1. Ti2Rh (I4/mmm): r2SCAN, from the Fermi surface mean plasma energy ħω_p 3.98 eV
2. Y2Ge2NH (R3m, no. 160): r2SCAN average volume per atom 17.8 Å3/atom